1. anticotunnite Li2O, (010) surface, 6.2 Å slab: HSE12s calculated Eg 3.94 eV [lab value: bulk Li2O (Fm-3m): band gap 8.0 eV (single crystal)]
2. Ta5Mo4Ni (P4/mmm): r²SCAN+rVV10 calculated Eg 0.00 eV